DFT results

Ti₅Sr₅O₁₃ in P-1 was studied in r²SCAN, where its largest atomic moment equals 0.38 μB, its magnetisation equals 0.16 T, its size of the spin polarisation at Fermi level equals 97 % and its lead of parallel spins over the best other order equals 16 meV per magnetic atom.
Within HSE06, Ga₂Mg₂Te₅ in P-3m1 is found to have a calculated least direct gap of 0.77 eV, a calculated band gap with spin-orbit coupling of 0.50 eV, a density of 4.90 g/cm³ and an energy above competing phases of 35 meV/atom.